With PBEsol, we obtain for Ir on the Al site in B2 nickel monoaluminide (Pm3̄m) (remark: not checked against measurements) a triply degenerate eigenvalue of the elastic dipole tensor (> 0 for dilatation of the crystal) of 1.8 eV.